When gaseous ReO(OMe) (name: methoxooxorhenium) is calculated with PBE0-D3(BJ)//ωB97X-D3(BJ) (remark: the singlet is spin-contaminated, so the true gap is probably about twice this), the electronic energy of the singlet relative to the triplet is 0.33 eV.
When gaseous Nb(NMe2)2⁻ (triplet, anion of: bis(dimethylamido)niobium) is calculated with B2GP-PLYP-D3(BJ)//ωB97X-D3(BJ) (remark: the singlet is spin-contaminated, so the true gap is probably about twice this; spin-contaminated), the electronic energy of the singlet relative to the triplet is 0.09 eV.
We ran r2SCAN-D4//ωB97X-D3(BJ) on gaseous TiI⁻ (triplet, anion of: titanium monoiodide) (remark: the singlet is spin-contaminated, so the true gap is probably about twice this) and found that its electronic energy of the singlet relative to the triplet is 0.54 eV.
We ran ωB97M-V//ωB97X-D3(BJ) on gaseous MoCl3(NMe2) (name: trichloro(dimethylamido)molybdenum) (remark: the singlet is spin-contaminated, so the true gap is probably about twice this) and found that its electronic energy of the singlet relative to the triplet is 0.26 eV.
We ran PBE0-D3(BJ)//ωB97X-D3(BJ) on gaseous Ir(PH3)⁻ (triplet, anion of: (phosphine)iridium) (remark: the singlet is spin-contaminated, so the true gap is probably about twice this; a ground state's spin is unsure) and found that its electronic energy of the singlet relative to the triplet is 0.07 eV.
When gaseous NbOF (name: fluorooxoniobium) is calculated with ωB97M-V//ωB97X-D3(BJ) (remark: the singlet is spin-contaminated, so the true gap is probably about twice this), the electronic energy of the singlet relative to the triplet is 0.26 eV.
We ran ωB97M-V//ωB97X-D3(BJ) on gaseous WOCl⁻ (triplet, anion of: chlorooxotungsten) (remark: the singlet is spin-contaminated, so the true gap is probably about twice this; a ground state's spin is unsure) and found that its electronic energy of the singlet relative to the triplet is 0.36 eV.
We ran ωB97M-V//ωB97X-D3(BJ) on gaseous Co(C2H4)2⁻ (triplet, anion of: bis(ethylene)cobalt) (remark: the singlet is spin-contaminated, so the true gap is probably about twice this) and found that its electronic energy of the singlet relative to the triplet is 0.27 eV.
We ran PBE0-D3(BJ)//ωB97X-D3(BJ) on gaseous IrOBr2⁻ (triplet, anion of: dibromooxoiridium) (remark: the singlet is spin-contaminated, so the true gap is probably about twice this) and found that its electronic energy of the singlet relative to the triplet is 0.16 eV.
We ran B2GP-PLYP-D3(BJ)//ωB97X-D3(BJ) on gaseous PtF2 (name: platinum difluoride) (remark: the singlet is spin-contaminated, so the true gap is probably about twice this) and found that its electronic energy of the singlet relative to the triplet is 0.40 eV.
When gaseous NClBr⁻ (triplet, in loosely held pieces, anion of: bromochloronitrogen) is calculated with PBE0-D3(BJ)//ωB97X-D3(BJ), the electronic energy of the singlet relative to the triplet is 0.44 eV.
We ran B2GP-PLYP-D3(BJ)//ωB97X-D3(BJ) on gaseous Ge(OMe)⁻ (triplet, anion of: methoxogermanium) (remark: the singlet is spin-contaminated, so the true gap is probably about twice this) and found that its electronic energy of the singlet relative to the triplet is 0.21 eV.